First-principles data

compound	symmetry	functional	net magnetic moment μ [μB per atom]
KInSb2	P42/mnm	r2SCAN+rVV10	0.0
ZnSi$_{2}$N$_{2}$	Pbca, No. 61	r2SCAN	0.0